Calculated properties

WSiC2 (P3m1), (11-20) surface, 6.2 Å film by PET-OMAD-S (machine-learned potential) => surface energy σ 2.11 J/m^2
(10-10) CoNiTe₄ surface (P-3m1, #164), 6.6-Å-thick slab by MACE-MPA-0 (machine-learned potential) => surface energy σ 0.38 J/m^2
(100) Ag₄TiS₄ surface (I-42m, #121), 8.8-Å-thick slab by PET-MAD-S 1.6 (machine-learned potential) => surface energy σ 0.56 J/m^2
Zr2Co2PSb (R3m), (11-20) surface, 6.3 Å film by GGA-PBE => surface energy σ 1.75 J/m^2
Ti3NbN4 (I4/mmm), (100) surface, 10.7 Å film by PET-OMat-S (machine-learned potential) => surface energy σ 0.98 J/m^2
(010) MgCd₃S₂Se₂ surface (Cm, #8), 6.3-Å-thick slab by GGA-PBEsol => surface energy σ 0.44 J/m^2
zinc-blende ScN (F-43m), (110) surface, 6.8 Å film by r2SCAN+rVV10 => surface energy σ 1.88 J/m^2
chalcopyrite CuInS2 (I-42d), (110) surface, 3.9 Å film by PET-OMAD-S+D3(BJ) (machine-learned potential) => surface energy σ 0.68 J/m^2
KF (potassium fluoride) (Fm-3m, #225), (001)-oriented surface, 8.1-Å-thick slab by SevenNet-l3i5+D3(BJ) (machine-learned potential) => surface energy σ 0.34 J/m^2
TiNbSiGe (Cm), (010) surface, 3.6 Å film by GGA-PBE => surface energy σ 1.63 J/m^2
(11-20) TiMoC surface (P3m1, #156), 4.5-Å-thick slab by GGA-PBE => surface energy σ 2.91 J/m^2
(11-20) Mg₂PCl surface (P-6m2, #187), 6.7-Å-thick slab by GGA-PBEsol => surface energy σ 0.36 J/m^2
TiGe2O6 (C2), (001) surface, 17.3 Å film by PBEsol+U (remark: doubtful: it includes the strain energy of another functional's geometry) => surface energy σ 0.58 J/m^2
(010) PtNi₂Al₃ surface (Cmmm, #65), 12.3-Å-thick slab by GGA-PBE (remark: doubtful: it includes the strain energy of another functional's geometry) => surface energy σ 1.54 J/m^2
β-Si3N4 (P63/m), (0001) surface, 5.8 Å film by GGA-PBE (remark: doubtful: it includes the strain energy of another functional's geometry) => surface energy σ 2.59 J/m^2; vs experiment: Si3N4 (phase not stated): mean surface energy 1.8 J/m² (powder, clean, not oxidised)
(11-20) w-boron nitride surface (P6₃mc, #186), 11.5-Å-thick slab by non-SCC DFTB+LJ (tight binding) => surface energy σ 1.49 J/m^2
(110) Fe₂RhCo surface (Fm-3m, #225), 4.1-Å-thick slab by GGA-PBEsol => surface energy σ 2.28 J/m^2
orthorhombic MnP (Pnma), (100) surface, 5.2 Å film by GGA-PBE => surface energy σ 2.35 J/m^2
NbWMo (P3m1), (11-20) surface, 4.5 Å film by r2SCAN meta-GGA (remark: doubtful: it includes the strain energy of another functional's geometry) => surface energy σ 2.91 J/m^2
(11-20) α-lithium gallate surface, 5.8-Å-thick slab by GGA-PBEsol (remark: doubtful: it includes the strain energy of another functional's geometry) => surface energy σ 1.88 J/m^2
(11-20) InGaSb₂ surface (P3m1, #156), 4.5-Å-thick slab by GGA-PBE => surface energy σ 0.28 J/m^2
(10-10) HfTa₂C₃ surface (P-3m1, #164), 8.3-Å-thick slab by PET-OMat-S (machine-learned potential) => surface energy σ 3.45 J/m^2
(001) NbW surface (Cmme, #67), 9.2-Å-thick slab by MACE-MPA-0 (machine-learned potential) => surface energy σ 2.43 J/m^2
MgCdZn2O4 (P3m1), (11-20) surface, 5.0 Å film by PBE+D3 (remark: doubtful: it includes the strain energy of another functional's geometry) => surface energy σ 1.37 J/m^2